Computed values

According to PBEsol on HSE06 geometries, a pair made of a substitutional gold atom and a substitutional bismuth atom in Si-I (charge state -1, total spin 1/2, approximate point group C1) has a net spin on all the Au atoms of 0.14 electrons, a net spin on all the Bi atoms of 0.01 electrons and a net spin on all the Si atoms of 0.85 electrons.
At the r2SCAN on HSE06 geometries level, a substitutional gold impurity at the silicon site in 4H-SiC (4H, q = -1, S = 1, Si(h) site, approx. Cs symmetry) (remark: the ground state is unsure) shows a net spin on all the Au atoms of 0.44 electrons, a net spin on all the C atoms of 1.39 electrons and a net spin on all the Si atoms of 0.17 electrons.